DFT results

Within r2SCAN+rVV10, adsorbed CH₃F on alpha-quartz SiO₂(0001), 9.7 geminal SiOH/nm² (coverage 0.70 per nm², intact) is found to have a substrate deformation energy E_def,sub of 0.03 eV, a deformation energy of the adsorbate of 0.00 eV, a ΔE_int of the deformed adsorbate and slab of -0.35 eV, a nonlocal dispersion contribution to the adsorption energy of -0.13 eV, a ΔZPE of adsorption of 0.03 eV and a highest-frequency harmonic mode of the adsorbate of 3133 1/cm.

Ta(OMe)5 adsorbed on hydroxylated α-Al2O3(0001), with 15.3 bridging OH per nm² (coverage 0.73 per nm², intact) was studied in r2SCAN+rVV10, where its substrate deformation energy E_def,sub equals 0.73 eV, its deformation energy of the adsorbate equals 1.19 eV, its ΔE_int of the deformed adsorbate and slab equals -3.75 eV and its nonlocal dispersion contribution to the adsorption energy equals -0.73 eV.

GaEt3 adsorbed on bare monoclinic HfO2(-111) (coverage 0.76 per nm², intact) was studied in r2SCAN+rVV10, where its substrate deformation energy E_def,sub equals 0.31 eV, its deformation energy of the adsorbate equals 0.59 eV, its ΔE_int of the deformed adsorbate and slab equals -2.81 eV and its nonlocal dispersion contribution to the adsorption energy equals -0.68 eV.

Within r2SCAN+rVV10, CO₂ on clean Si(100)-p(2×2) with buckled dimers (coverage 0.85 per nm², intact) is found to have a substrate deformation energy E_def,sub of 0.31 eV, a deformation energy of the adsorbate of 3.54 eV, a ΔE_int of the deformed adsorbate and slab of -5.04 eV, a nonlocal dispersion contribution to the adsorption energy of -0.12 eV, a ΔZPE of adsorption of 0.01 eV and a highest-frequency harmonic mode of the adsorbate of 1810 1/cm.